Calculated properties

At the r2SCAN on HSE06 geometries level, a Ca dopant on an Al site complexed with a N dopant on an O site (Ca<sub>Al</sub>–N<sub>O</sub>) in alpha-Al<sub>2</sub>O<sub>3</sub> (R-3c) (charge +1, spin 1/2, about C1 symmetry, nucleus: Al with 6 O at 1.83 to 2.01 Å, 2.63 Å from the atom with the most spin) (remark: this charge is never the stable one; the isotropic part lacks core polarization) shows an isotropic component of the aluminum-27 hyperfine interaction of 17.0 MHz and an axial part b of the aluminum-27 hyperfine interaction (A∥ = A<sub>iso</sub> + 2b) of 1.72 MHz. At the DD-PBE0 on HSE06 geometries level, a Ti dopant on an Al site complexed with a Zr dopant on an Al site (Ti<sub>Al</sub>–Zr<sub>Al</sub>) in 2H-AlN (charge -1, spin 1/2, about Cs symmetry, nucleus: Al with 4 N at 1.84 to 1.90 Å, 3.27 Å from the atom with the most spin, mean of 2 alike) (remark: the ground state is unsure; the isotropic part lacks core polarization) shows an isotropic component of the aluminum-27 hyperfine interaction of 16.1 MHz and an axial part b of the aluminum-27 hyperfine interaction (A∥ = A<sub>iso</sub> + 2b) of 1.02 MHz.